{"compound": "an N vacancy in a stack of amorphous HfO2 between TiN(001) electrodes", "system": "in the electrode's outer plane at interface 1, at a site bonded to 5 Ti, 8.6×10¹³ per cm²", "method": "PBEsol", "remark": "one site in one model; only its sign was checked against measurements", "shift of the electron barrier (positive if the effective work function rises) [eV]": -0.05}